- anatase-type ZrO2, -1.5% uniaxial strain parallel to [001]: r2SCAN meta-GGA E_strain 1.553 meV atom⁻¹, tension-positive uniaxial stress -2.059 GPa